First-principles data

Formula & Symmetry & Case & Theory & Remark & Result \\
\hline
YPt$_2$Si$_2$ & P4/nmm & neutral antisite platinum on the silicon sublattice (5-fold site), 30-atom cell & PBEsol & doubtful: the average over energy may be far from the value at the Fermi level itself, and can even change the other way & mean density of states in a window of roughly ±0.4 eV centred on E$_F$ 0.440 states/eV per atom \\
PbHCl & P63/mmc & neutral F interstitial, 24-atom cell & vdW-DF-C09 & - & mean density of states in a window of roughly ±0.4 eV centred on E$_F$ 0.127 states/eV per atom \\
Ti3IrSi4 & Pm & Ge substituting for Si (site 2 of 4), 6.25% Ge & PBEsol & doubtful: the average over energy may be far from the value at the Fermi level itself, and can even change the other way & mean density of states in a window of roughly ±0.4 eV centred on E$_F$ 0.562 states/eV per atom \\
CsO$_2$ & I4/mmm & under -2% of biaxial strain in the (001) plane & r²SCAN+SOC & - & mean density of states in a window of roughly ±0.4 eV centred on E$_F$ 1.440 states/eV per atom \\
FeCoPdNi & Pmmm & - & PBE & - & mean density of states in a window of roughly ±0.4 eV centred on E$_F$ 0.773 states/eV per atom; spin polarization near the Fermi level -53.55 %; largest local magnetic moment (spin contribution) 2.846 μ_B \\
CaTaO3 & Pm-3m & neutral O vacancy, 40-atom cell & PBE & - & mean density of states in a window of roughly ±0.4 eV centred on E$_F$ 0.198 states/eV per atom \\
Mg2AuZnSn2 & R3m & - & PBEsol & - & mean density of states in a window of roughly ±0.4 eV centred on E$_F$ 0.290 states/eV per atom \\
cubic perovskite SrNbO$_3$ & Pm$\bar{3}$m & - & LDA & - & mean density of states in a window of roughly ±0.4 eV centred on E$_F$ 0.247 states/eV per atom \\